Simulation summary

amorphous Ta2O5 with 4.7 OH per nm², carrying the product of O-H* + RuCpEt(CO)2 → O-Ru(C5H5)(CO)2* + C2H6, H2 adsorbed, 1.27 nm² cell, gas at 10 Pa by transition-state theory on HSE06-D3(BJ)//r2SCAN+rVV10 (remark: not checked against measurements; one patch of a glass that a learned potential made; the slab has a lower form) => log10 of the equilibrium fractional coverage by the intact molecule, ignoring reactions (250 °C) -7.7
amorphous SiO$_{2}$ with 4.1 OH/nm², hydridodimethylaluminium adsorbed on a full inhibitor layer of (dimethylamino)trimethylsilane (bound by SiMe3(NMe2) + H* → SiC3H9* + C2H7N; 2.8 per nm²), cell footprint 1.45 nm², gas pressure set to 10 Pa by transition-state theory on optB88-vdW//r2SCAN+rVV10 (remark: not checked against measurements; one patch of a glass that a learned potential made; the slab has a lower form; with estimated vibrations) => log10 of the equilibrium fractional coverage by the intact molecule, ignoring reactions (250 °C) -7.9
bare (0001) face of ruthenium, bis(ethylcyclopentadienyl)ruthenium adsorbed on a full inhibitor layer of butyl(dimethylamino)dimethylsilane (bound by SiMe2(nBu)(NMe2) → SiC8H20N* + ½ H2; 1.9 per nm²), cell footprint 1.57 nm², gas pressure set to 10 Pa by transition-state theory on r2SCAN+rVV10 (remark: not checked against measurements; with estimated vibrations) => log10 of the equilibrium fractional coverage by the intact molecule, ignoring reactions (250 °C) -7.6
distorted cubic TaN(100), bare, MoCl5 adsorbed on a full inhibitor layer of butylphosphonic acid (bound by BuPO3H2 → PC4H10O3* + ½ H2; 5.2 per nm²), less one molecule per cell,, cell footprint 1.54 nm², gas pressure set to 10 Pa by transition-state theory on rev-vdW-DF2//r2SCAN+rVV10 (remark: not checked against measurements; each molecule is taken to wait as the bound ion; its electronic state is in doubt; the adsorbed precursor is ionized, so this holds only at about one per cell; the ideal slab's distortion is peculiar to this cell; the reference layer relaxed to a lower form; with estimated vibrations) => log10 of the equilibrium fractional coverage by the intact molecule, ignoring reactions (400 °C) -0.1
bare TiN(100), TiBr4 adsorbed on a full inhibitor layer of aniline (bound by aniline → C6H6N* + ½ H2; 4.5 per nm²), 1.78 nm² cell, gas at 10 Pa by transition-state theory on r2SCAN+rVV10 (remark: not checked against measurements; with estimated vibrations) => log10 of the equilibrium fractional coverage by the intact molecule, ignoring reactions (400 °C) -10.3
bare (110) face of tungsten, ZrCl4 adsorbed on a full inhibitor layer of aniline (bound by aniline → C6H6N* + ½ H2; 2.7 per nm²), less one molecule per cell,, cell footprint 1.48 nm², gas pressure set to 10 Pa by transition-state theory on optB88-vdW//r2SCAN+rVV10 (remark: not checked against measurements; with estimated vibrations) => log10 of the equilibrium fractional coverage by the intact molecule, ignoring reactions (250 °C) 0.0
non-crystalline Si$_{3}$N$_{4}$ with 4.3 surface NH$_{2}$ and 4.3 surface NH per square nanometer, bis(acetylacetonato)dicarbonylruthenium adsorbed, cell footprint 2.33 nm², gas pressure set to 10 Pa by transition-state theory on r2SCAN+rVV10 (remark: not checked against measurements; one patch of a glass that a learned potential made; the slab has a lower form) => log10 of the equilibrium fractional coverage by the intact molecule, ignoring reactions (250 °C) -6.5
native oxide of molybdenum, modeled as amorphous MoO$_{3}$ with 4.1 OH per nm², bis(ethylcyclopentadienyl)ruthenium adsorbed on a full inhibitor layer of 3-hexyne (bound by hexyne + H* → C6H11*; 2.7 per nm²), cell footprint 1.46 nm², gas pressure set to 10 Pa by transition-state theory on optB88-vdW//r2SCAN+rVV10 (remark: not checked against measurements; one patch of a glass that a learned potential made; with estimated vibrations) => log10 of the equilibrium fractional coverage by the intact molecule, ignoring reactions (250 °C) -6.2